DFT-r2SCAN predicts that cleavage through a sheet of Au on Ir sites in the (111) plane of Ir in Fm-3m (3.91 Au atoms/nm² (1 per 4 primitive surface cells), charge-neutral supercell, cleaved between atomic layers 2.22 Å apart) (remark: this method missed its lab check) has a change in relaxed work of separation per Au atom (bulk-to-surface segregation energy, negative if embrittling) of -1.45 eV and a change in relaxed work of separation ΔW_sep/W_sep,0 relative to the pure crystal of -18.0 %.